DFT results

- CdTe3Zn2 (space group C222_1, No. 20): r²SCAN theoretical minimum direct band gap 1.508 eV
- LiZnSeCl (space group R3m): DD-PBE0 theoretical minimum direct band gap 3.707 eV
- Cd2Te3Zn (space group P3m1, No. 156): WC theoretical minimum direct band gap 0.531 eV
- Cs3MoNaO8W (space group P3m1, No. 156), +1% biaxial strain in the (0001) plane, other dimensions held: HSE06 theoretical minimum direct band gap 6.248 eV
- Al6As3GaP4 (space group R3m, No. 160), -2% biaxial strain in the (11-20) plane: rev-vdW-DF2 theoretical minimum direct band gap 1.448 eV
- AsBrZn2 (space group I-42d, No. 122): HSE06 theoretical minimum direct band gap 2.263 eV
- Mg4S2SeTe (space group Amm2, No. 38): r2SCAN0 theoretical minimum direct band gap 3.533 eV
- AgTlS (space group P3m1), on the lattice of KTlS: LDA (remark: doubtful: the gap is so narrow that the bands may be crossed or inverted) theoretical minimum direct band gap 0.082 eV